Simulation summary

Task: estimate the WC result for zinc-blende InP [F-43m, No. 216] ([110], [001] shear strain component = +2.4%).
Answer: theoretical smallest direct gap 0.460 eV
When unstrained InP (cubic, F-43m) is measured, the band gap is 1.34 eV (293 K).

Task: estimate the r²SCAN result for cubic PbTiF6 [Fm-3m, No. 225] ([001] axis strained uniaxially by +1.5%).
Answer: theoretical smallest direct gap 4.294 eV

Task: estimate the r²SCAN result for orthorhombic TaIr [Cmmm, No. 65].
Answer: formation energy from the elements -0.60 eV per atom

Q: What does r²SCAN give for Mg2Sn2Se3Te [Cm] (on the lattice of Mg2Pb2Se3Te)?
A: The mean nearest-neighbour distance is 2.783 angstrom and the mean Sn-site bond distance (CN = 6) is 3.076 angstrom.